| Formula | Method | Remark | ΔH‡ (298 K), one step, relative to separated reactants [kJ mol⁻¹] |
|---|---|---|---|
| gas-phase reaction Se(SiMe3)2 + NH3 → Se(SiMe3)(NH2) + SiHMe3 | CCSD(T)//PBE0-D3(BJ) | not checked against measurements; a lower saddle may have been missed; the barrier from the reactants' complex may be much higher | 396.6 |